We ran optB86b-vdW on Ge3SiS8 (Cc) and found that its calculated minimum vertical gap between the valence and conduction bands is 1.55 eV.

When orthorhombic Zn2Be3Si5N10 (Pna2_1) is calculated with HSE06, the calculated minimum vertical gap between the valence and conduction bands is 6.29 eV and the D_calc is 4.00 g cm⁻³.